amorphous InGaZnO4, O atom (bonded to 1 In, 1 Ga and 1 Zn; 3.55 Å from the defect) at interstitial H (charge -1; as a hydroxyl; nearest metals Zn at 2.2 Å, Ga at 2.4 Å, Ga at 2.6 Å, In at 2.7 Å and Ga at 3.1 Å) by LAK on r²SCAN geometries (remark: such values missed their lab check; a learned potential made the glass; the structure isn't a minimum in HSE06; metals trap two of the electrons, and in HSE06 such forms are almost never as stable as charge +1; includes a lasting rearrangement of the glass) → ¹⁷O QCC (C_Q) 5.63 MHz